First-principles data

At the r²SCAN+D3(BJ)-ATM level, monoclinic ZnCdMg2SeS3 (space group Pm) (remark: doubtful: it includes the strain energy of another functional's geometry) shows a mixing energy relative to Mg2CdZnSe4 and Mg2CdZnS4 in the Amm2 structure of 7.118 meV/atom.